{"compound": "Mg₄Hg₂Te₅S", "space_group": "P1, No. 1", "method": "r2SCAN", "heat of formation [eV per atom]": -0.80}
{"compound": "InGaAlBAs₄", "space_group": "I4̄, No. 82", "method": "SCAN", "calculated smallest direct gap [eV]": 1.237}
{"compound": "Cd3HgS2Te2", "space_group": "P3m1", "method": "Stillinger-Weber (force field)", "volume per atom [Å3/atom]": 29.1}
{"compound": "Hf₂Ta₃Rh", "space_group": "R3̄m, No. 166", "method": "r2SCAN", "ρ(300 K) [μΩ·cm]": 21.1}